DFT results

V_O in a-In-Ga-Zn-O (In:Ga:Zn = 10:1:1), S7 (177-atom structural model) by HSE06 + transition-state theory with r2SCAN prefactors (remark: a learned potential made the glass; not checked against measurements; corrected for the glass's own relaxation) => log10 of the defect's diffusivity in cm²/s (at 200 °C, Fermi level at the conduction band minimum, with trapping at charge 0) -14.3
interstitial H in amorphous In-Ti oxide (In:Ti = 5:1), 155-atom sample no. 6 by HISS + transition-state theory with r2SCAN prefactors (remark: a learned potential made the glass; the activation energy is too high, to judge by measurements on In-Ga-Zn oxides) => log10 of the defect's diffusivity in cm²/s (charge +1, at 100 °C) -19.4, log10 of the defect's diffusivity in cm²/s (charge +1, at 200 °C) -15.4, log10 of the defect's diffusivity in cm²/s (charge +1, at 300 °C) -12.8, log10 of the defect's diffusivity in cm²/s (charge +1, at 400 °C) -10.9